DFT results

crystal; system; method; remark; EB(W 4f7/2) (EF = 0, calibrated to one experimental line) [eV]; binding energy offset of the tungsten 4f7/2 photoemission peak from the substrate's own peak [eV]
bare W(110); "surface W atom (bonded to 10 W, and to Ge of the adsorbate; 0.1 Å above the adsorbate-free surface's top heavy atom) beside reacted GeH4 (split into GeH (on W) and 3 × H (on W)), coverage 0.88 per nm²"; RPBE ΔSCF on r²SCAN+rVV10 geometries; "its lab check passed, but had no case like this; other products may be lower"; 31.22; -0.17